Computed values

Formula, Space group, Theory, Remark, Formation energy [eV/atom], experiment
monoclinic ordered Ga₀.₆Al₀.₄As₀.₂P₀.₆Sb₀.₂, C2, MACE-MPA-0+D3(BJ) (machine-learned potential), -, -0.35, -
monoclinic Bi₄Sb₂Se₉, C2/m, r²SCAN+D3(BJ), -, -0.38, -
Cs2GeBr5I, I4mm, LDA, doubtful: it includes the strain energy of another functional's geometry, -1.37, -
AlB2, P6/mmm, PBEsol, -, -0.08, formation enthalpy = -67 kJ/mol (hexagonal)
Cs2Bi2O5, P1, PBEsol, doubtful: a reported test of magnetic order or of stability may not show what is said of it, -1.30, -
monoclinic CoSbTe, P2₁/c, OFR2, doubtful: it includes the strain energy of another functional's geometry, -0.28, -
Ag2HfS2Se, C2/m, PBEsol, -, -0.74, -
tetragonal As₄CaCu₄F₄Pb₃, I4mm, PBEsol, -, -1.05, -
ZnCd5Be2S4Te4, Cm, r2SCAN, -, -0.66, -
orthorhombic AlAu₄Pd, Amm2, r2SCAN, doubtful: it includes the strain energy of another functional's geometry, -0.25, -
cubic BaInMgSr, F-43m, HSE06, doubtful: it includes the strain energy of another functional's geometry, -0.28, -
monoclinic GeO₈Sn₂Zn₂, C2/m, PBEsol, -, -1.58, -
tetragonal BiGa₂Ir₄Nb₄Sb, I-4, LDA, doubtful: it includes the strain energy of another functional's geometry, -0.45, -
tetragonal Al₄B₄NiOs, P4/m, PET-OMat-S (machine-learned potential), -, -0.20, -
ScV2B6, P6/mmm, PBEsol, -, -0.84, -
orthorhombic CoNi₅Zn₆, Cmmm, SOGGA, doubtful: it includes the strain energy of another functional's geometry, -0.23, -